{"formula": "Pt-Fe compound Pt3Fe", "sg": "Pm-3m, No. 221", "case": "using the Ni3Fe cell parameters", "xc": "MACE-MPA-0 (machine-learned potential)", "longitudinal speed of sound in a polycrystal [km/s]": 7.533, "transverse speed of sound in a polycrystal [km/s]": 3.809, "elastic Debye temperature [K]": 568.9}
{"formula": "zinc blende Si0.5Ge0.5", "sg": "F-43m, No. 216", "xc": "GFN1-xTB (tight binding)", "longitudinal speed of sound in a polycrystal [km/s]": 5.950, "transverse speed of sound in a polycrystal [km/s]": 3.274, "elastic Debye temperature [K]": 381.3}
{"formula": "SrS", "sg": "Fm-3m", "case": "on the lattice of SrSe", "xc": "PET-MAD-S 1.6+D3(BJ) (machine-learned potential)", "longitudinal speed of sound in a polycrystal [km/s]": 4.778, "transverse speed of sound in a polycrystal [km/s]": 2.985, "elastic Debye temperature [K]": 314.2}
{"formula": "In2Ga2AlN5", "sg": "C222", "xc": "GFN1-xTB (tight binding)", "longitudinal speed of sound in a polycrystal [km/s]": 5.151, "transverse speed of sound in a polycrystal [km/s]": 2.724, "elastic Debye temperature [K]": 373.0}
{"formula": "Ga3As2Sb", "sg": "P3m1", "xc": "PBEsol", "remark": "doubtful: the k-mesh, or the interpolation on it, may be too coarse", "longitudinal speed of sound in a polycrystal [km/s]": 4.390, "transverse speed of sound in a polycrystal [km/s]": 2.429, "elastic Debye temperature [K]": 276.9}
{"formula": "cubic perovskite TiCaO3", "xc": "PET-OMat-S (machine-learned potential)", "longitudinal speed of sound in a polycrystal [km/s]": 8.962, "transverse speed of sound in a polycrystal [km/s]": 5.132, "elastic Debye temperature [K]": 746.6, "experiment": "TiCaO3 (Pnma): Debye temperature = 750 K (calorimetric, from low-temperature heat capacity); TiCaO3 (orthorhombic, Pnma): longitudinal speed of sound = 8.84 km/s (polycrystal), transverse speed of sound = 5.07 km/s (polycrystal)"}
{"formula": "NiSiAs", "sg": "F-43m", "xc": "MACE-MPA-0 (machine-learned potential)", "remark": "doubtful: the cell is unstable against strain in DFT", "longitudinal speed of sound in a polycrystal [km/s]": 5.040, "transverse speed of sound in a polycrystal [km/s]": 1.690, "elastic Debye temperature [K]": 229.9}
{"formula": "antifluorite Mg2Sn", "sg": "Fm-3m", "xc": "r2SCAN+rVV10", "longitudinal speed of sound in a polycrystal [km/s]": 5.123, "transverse speed of sound in a polycrystal [km/s]": 3.138, "elastic Debye temperature [K]": 349.7, "experiment": "Debye temperature = 240 K"}